DFT results

B3LYP-D4/C-PCM with no outer waters run on aqueous [Mo(OH)3(H2O)3]⁺, distorted octahedral, triplet finished: minimum Mo–OH bond distance = 1.906 Å, longest Mo–OH bond length = 1.944 Å, shortest molybdenum–water bond length = 2.149 Å, greatest molybdenum–oxygen bond length to an aqua ligand = 2.301 Å